r2SCAN+rVV10, quasi-harmonic to first order predicts that aragonite-type lanthanum borate has a mean linear thermal expansion coefficient at room temperature from r2SCAN of 11.1 10⁻⁶/K, a r2SCAN Grüneisen parameter γ at room temperature of 1.61, a thermal pressure coefficient αK_T at room temperature calculated with r²SCAN of 3.63 MPa/K, a coefficient of thermal expansion αa in the a direction at room temperature calculated with r2SCAN of 20.3 10⁻⁶/K, a coefficient of thermal expansion αb in the b direction at room temperature calculated with r2SCAN of 7.3 10⁻⁶/K and a r²SCAN linear thermal expansion coefficient αc at room temperature of 5.7 10⁻⁶/K.
r2SCAN, quasi-harmonic to first order predicts that TiNbC2 (space group I41/amd) has a mean linear thermal expansion coefficient at room temperature from r2SCAN of 6.0 10⁻⁶/K, a mean αL (r²SCAN, 300–1000 K) of 7.3 10⁻⁶/K, a r2SCAN Grüneisen parameter γ at room temperature of 1.80 and a thermal pressure coefficient αK_T at room temperature calculated with r²SCAN of 5.05 MPa/K.
r2SCAN, quasi-harmonic to first order gives SrLaMgRuO6 (space group Pc) a mean linear thermal expansion coefficient at room temperature from r2SCAN of 8.1 10⁻⁶/K, a mean αL (r²SCAN, 300–1000 K) of 9.6 10⁻⁶/K, a r2SCAN Grüneisen parameter γ at room temperature of 1.31 and a thermal pressure coefficient αK_T at room temperature calculated with r²SCAN of 3.50 MPa/K.
r2SCAN, quasi-harmonic to first order predicts that α-tantalum hemicarbide has a mean linear thermal expansion coefficient at room temperature from r2SCAN of 4.4 10⁻⁶/K, a mean αL (r²SCAN, 300–1000 K) of 5.1 10⁻⁶/K, a r2SCAN Grüneisen parameter γ at room temperature of 1.48 and a thermal pressure coefficient αK_T at room temperature calculated with r²SCAN of 3.55 MPa/K. When it is measured, the linear thermal expansion coefficient is 7.8 10⁻⁶/K.
r2SCAN+rVV10, quasi-harmonic to first order predicts that SnAs2 (space group Pa-3) has a mean linear thermal expansion coefficient at room temperature from r2SCAN of 12.2 10⁻⁶/K, a mean αL (r²SCAN, 300–1000 K) of 13.1 10⁻⁶/K, a r2SCAN Grüneisen parameter γ at room temperature of 1.40 and a thermal pressure coefficient αK_T at room temperature calculated with r²SCAN of 2.32 MPa/K.